Simulation summary

| Formula | Case | Functional | Remark | Bader charge of the molecule [e] | Bond length in the molecule [Å] | Largest displacement of an atom of the glass [Å] | Strain energy of the glass [eV] |
|---|---|---|---|---|---|---|---|
| As₂Se₃ (amorphous) | one CO molecule, most favorable site in one cell, center to nearest glass atom 2.88 Å before insertion, shortest contact after insertion 3.19 Å for O–Se, no thermal motion | r2SCAN+rVV10 | a learned potential made the glass | -0.08 | 1.140 | 0.35 | 0.08 |